Calculated properties

GaNiY2Ge5 (space group No. 38); DFT-r2SCAN; magnetic moment 0.00 μB/atom
InPS4 (space group No. 82), (1 0 0) face; the study of adsorption in HSE06 (starting from r2SCAN+rVV10's structures); adsorption energy of CO by HSE06 -0.20 eV
ZnSrBaTeO6 (space group No. 216); DFT-HSE06; calculated least direct gap 2.94 eV
Zr4N3 (space group C2/m); DFT-r2SCAN; mean surface energy of the equilibrium shape 1.67 J/m²; share of the equilibrium shape on its main form of face 63.1 %; flatness of the equilibrium shape 1.03; elongation of the equilibrium shape 1; sphericity of the equilibrium shape 0.83; formation energy of a 5 nm particle -1.497 eV per atom
Pt (space group Pm-3m), no spin; DFT-r2SCAN; formation energy 0.02 eV/atom
Ba5Tl2I2 (space group Cmce), (100) surface; r2SCAN+rVV10; work function 1.93 eV
ordered MgSnAs1.5P0.5 (space group No. 5), Co_{i}; r2SCAN+rVV10; binding energy of one added Co atom -1.93 eV; volume that one added Co atom takes up 6.7 Å³; change of the cell's net moment with one Co atom added 1 μB
Sr4AuZn3 (space group P4/mmm); DFT-r2SCAN; shear modulus 19 GPa; Young's modulus 47 GPa
ordered Hg0.5Cd0.5Te (space group No. 160); r2SCAN+rVV10; bulk modulus 43 GPa
ordered Hg0.25Cd0.75S (space group No. 215); r2SCAN+rVV10, harmonic; lowest optical phonon at Γ (negative if imaginary) by r2SCAN 31 cm⁻¹; highest phonon at Γ without the LO shift by r2SCAN 290 cm⁻¹; lowest phonon among the waves that double the cell (negative if imaginary) by r2SCAN 25 cm⁻¹; most imaginary phonon (negative, or 0 if there is none) by r2SCAN 0 cm⁻¹; top of the phonon spectrum by r2SCAN 301 cm⁻¹; mean phonon frequency by r2SCAN 169 cm⁻¹
wurtzite gallium monoarsenide; r2SCAN+rVV10; electron effective mass 0.09 m_e [experimental value: GaAs (zincblende, F-43m): electron mass = 0.068 m_e (300 K)]
WC-type osmium monoboride; DFT-r2SCAN; formation energy -0.27 eV/atom